Relaxed structures from a DFT study of Ga on Zr's site next to Ta on Zr's site in ZrO2 (P21/c)

They can include metastable forms, forms that only their symmetry keeps from distorting, and reference structures, such as a clean host or a free molecule. Many lattices were held, and may come from another functional. Learned potentials proposed many of the starting structures, and made any amorphous part.

A supercell with the defect (1 Ga, 96 O, 1 Ta and 46 Zr atoms, charge +1, net moment 1 μB), relaxed in HSE06:
144
Lattice="-4.2917 -10.4497 -5.2508 4.2917 -10.4497 5.2508 -11.1685 5.2249 5.2802" pbc="T T T"
Ta -3.383 -10.26 -3.759
O -4.877 -9.167 -2.846
O -4.505 -6.592 -2.491
O -4.47 -11.748 -2.443
O -2.654 -9.59 -1.898
O -7.745 -9.539 -1.852
O -2.578 -4.24 -1.857
O -2.606 -14.782 -1.823
Zr -6.066 -10.675 -1.502
Zr -6.072 -5.471 -1.515
Zr -3.798 -13.29 -1.066
Zr -8.966 -8.064 -1.085
Zr -3.794 -8.059 -1.107
O -2.084 -17.411 -0.793
O -7.258 -12.153 -0.779
O -2.098 -12.162 -0.781
O -7.262 -6.943 -0.77
O -2.111 -6.919 -0.787
O -12.409 -6.92 -0.75
O -0.172 -19.816 -0.173
O -5.365 -9.175 -0.156
O -5.372 -14.413 -0.103
O -0.219 -14.427 -0.116
O -10.536 -9.165 -0.1
O -0.242 -9.171 -0.139
O -10.54 -3.955 -0.098
O -5.373 -3.955 -0.125
O -0.244 -3.911 -0.122
O -10.073 -6.497 0.145
O -4.925 -6.492 0.141
O -4.935 -11.725 0.159
O -3.015 -3.489 0.746
O -3.035 -13.97 0.805
O -8.184 -8.76 0.792
O -3.029 -8.752 0.768
O -13.412 -3.609 0.846
O -8.197 -3.514 0.807
Zr -1.352 -18.082 1.086
Zr -6.497 -12.849 1.126
Zr -1.332 -12.841 1.107
Zr -11.647 -7.622 1.116
Zr -6.489 -7.611 1.121
Zr -1.332 -7.608 1.106
Zr -11.644 -2.388 1.136
Zr -6.501 -2.378 1.125
Zr -1.266 -2.396 1.18
Zr -4.247 -15.463 1.538
Zr 0.91 -15.458 1.519
Zr -9.393 -10.232 1.548
Zr -4.241 -10.228 1.534
Zr 0.908 -10.227 1.519
Zr -9.399 -5.003 1.542
Zr -4.222 -4.984 1.532
Zr 0.929 -4.999 1.531
Zr -4.245 0.219 1.529
O -2.533 -16.599 1.842
O -2.535 -11.354 1.846
O -12.898 -6.084 1.85
O -2.533 -6.124 1.847
O -2.517 -0.914 1.803
O -7.701 -11.374 1.875
O -7.7 -6.137 1.859
O -7.698 -0.892 1.856
O -5.806 -14.336 2.52
O -0.654 -14.349 2.517
O -10.957 -9.111 2.528
O -5.806 -9.112 2.504
O -0.646 -9.111 2.504
O -10.976 -3.879 2.522
O -5.801 -3.877 2.506
O -0.634 -3.863 2.531
O -5.802 1.344 2.518
O -5.359 -17.015 2.764
O -10.508 -11.802 2.773
O -5.361 -11.794 2.784
O -0.206 -11.809 2.756
O -10.555 -6.565 2.765
O -5.362 -6.56 2.779
O -0.202 -6.566 2.757
O -10.527 -1.33 2.774
O -5.36 -1.333 2.757
O -8.616 -14.75 3.417
O -3.475 -14.783 3.427
O -8.628 -9.554 3.436
O 1.694 -9.551 3.406
O -3.468 -9.537 3.413
O -8.638 -4.324 3.43
O -3.455 -4.299 3.402
O -8.638 0.935 3.432
Zr -6.918 -15.895 3.745
Zr -1.773 -10.668 3.732
Zr -1.768 -5.459 3.747
Zr -6.939 -0.2 3.74
Zr -12.065 -10.681 3.754
Zr -6.936 -10.691 3.761
Zr -6.929 -5.45 3.751
Zr -12.078 -5.442 3.757
Zr -12.067 -0.202 3.761
Zr 0.414 -13.312 4.147
Zr 0.494 -8.081 4.145
Zr -9.854 -13.323 4.162
Zr -4.673 -13.288 4.169
Zr -9.827 -8.064 4.175
Zr -4.685 -8.066 4.168
Zr -9.83 -2.83 4.169
Zr -4.68 -2.835 4.159
Zr -9.847 2.452 4.189
O 2.293 -12.015 4.447
O -8.149 -12.187 4.526
O -2.962 -12.159 4.482
O -8.129 -6.935 4.487
O -2.979 -6.923 4.484
O -8.132 -1.698 4.473
O -6.238 -9.191 5.144
O -1.085 -9.192 5.136
O -6.241 -3.957 5.135
O -10.938 -11.766 5.41
O -5.806 -11.732 5.413
O -0.607 -11.733 5.374
O -10.941 -6.497 5.402
O -5.801 -6.507 5.437
O -0.634 -6.503 5.388
O -5.793 -1.261 5.385
O -10.949 -1.245 5.402
O -10.776 3.874 5.657
O -3.898 -8.747 6.043
O 1.248 -8.747 6.035
O -3.908 -3.528 6.04
O -9.063 -8.75 6.057
O -9.073 -3.502 6.051
O -9.036 1.691 6.066
Zr -7.379 -7.592 6.408
Zr -2.2 -7.616 6.365
Zr -7.358 -2.377 6.355
Zr -5.111 -10.205 6.8
Zr -5.11 -5.009 6.806
O -8.576 -11.372 7.139
O -8.562 -6.105 7.108
O -3.419 -6.147 7.122
O -8.551 -0.9 7.116
O -6.67 -9.073 7.78
O -6.697 -3.856 7.756
O -6.298 -6.48 8.137
Ga -7.787 -5.218 8.754
